{"compound": "InMnSrCl₅", "space_group": "C2/c, No. 15", "method": "r2SCAN+U+rVV10", "Curie Weiss temperature [K]": -1.5}
{"compound": "cesium cobalt trichloride", "space_group": "P6₃/mmc, No. 194", "method": "r2SCAN+U+rVV10", "Curie Weiss temperature [K]": -37, "observed": "Curie-Weiss temperature -100 K"}
{"compound": "FeCs₃Se₃", "space_group": "Cmce, No. 64", "method": "r²SCAN", "Curie Weiss temperature [K]": -594}
{"compound": "CoCr₃P₄O₁₆", "space_group": "Pm, No. 6", "method": "r2SCAN+U", "Curie Weiss temperature [K]": -108}
{"compound": "Ba2Cr2Ti4O13", "space_group": "C2/m", "method": "r2SCAN+U", "Curie Weiss temperature [K]": -38}
{"compound": "CrYTeO₆", "space_group": "P3̄1c, No. 163", "method": "r2SCAN+U", "Curie Weiss temperature [K]": -31}
{"compound": "Na₄Ni₇P₆O₂₄", "space_group": "Cm, No. 8", "method": "r2SCAN+U", "Curie Weiss temperature [K]": -3.3}
{"compound": "CsHgRuCl6", "space_group": "P312", "method": "r2SCAN+rVV10", "Curie Weiss temperature [K]": -3.5}
{"compound": "pyrochroite manganese hydroxide", "space_group": "P3̄m1, No. 164", "method": "r2SCAN+U+rVV10", "Curie Weiss temperature [K]": -16, "observed": "Curie-Weiss temperature -56 K"}
{"compound": "IrFrF₆", "space_group": "C2/m, No. 12", "method": "r²SCAN", "Curie Weiss temperature [K]": -3.8}
{"compound": "CrSrCsO₄", "space_group": "P2₁/m, No. 11", "method": "r2SCAN+U", "Curie Weiss temperature [K]": 2.1}
{"compound": "GdLaRb₂O₄", "space_group": "P3̄m1, No. 164", "method": "r²SCAN", "Curie Weiss temperature [K]": -21}